{"compound": "O–Si⁴⁺–O migration pathway of nitrogen around site 21 at the interface between Si(001) and SiO2 (model A, Si–O–Si angles of 144° and 139°)", "method": "PET-MAD (a learned potential)", "net energy change on hopping [eV]": 0.440, "migration energy barrier [eV]": 1.02}
{"compound": "Ge migration along the Si⁴⁺-O-Si⁴⁺ bridge in amorphous SiO2 (model G, bridge 29, Si-O-Si angle 133°) under +4.0% strain", "method": "PET-MAD (a learned potential)", "net energy change on hopping [eV]": 0.112, "migration energy barrier [eV]": 0.823}
{"compound": "Cu in charge state +1 migrating along O-Si⁴⁺-O in amorphous SiO2 (model B, around site 70, Si-O-Si angles 132° and 141°)", "method": "r2SCAN (VASP, on a learned potential's structure)", "net energy change on hopping [eV]": -3.20, "migration energy barrier [eV]": 0.0878}
{"compound": "Si hopping along O-Si⁴⁺-O at a Si(110)/SiO2 interface, model A (around 8: Si-O-Si 129° and 153°) at +3.2% strain", "method": "r2SCAN (VASP, relaxed)", "net energy change on hopping [eV]": -0.413, "migration energy barrier [eV]": 0.539}